Calculated properties

DFT-r2SCAN run on AgInTe2 (space group Pna21) finished: heat of formation = -0.37 eV/atom [expt.: AgInTe2 (I-42d): formation enthalpy = -123 kJ/mol, or -0.3187 eV/atom]
PET-OMat-S (machine-learned potential) run on Ni₃Cu₂Al (space group #164) finished: heat of formation = -0.26 eV/atom
optB88-vdW run on Ce6CoSn2 (space group P-62m) (remark: doubtful: it includes the strain energy of another functional's geometry) finished: heat of formation = -0.32 eV/atom
PET-OMat-S (machine-learned potential) run on Pd₅Te (space group #12) finished: heat of formation = -0.22 eV/atom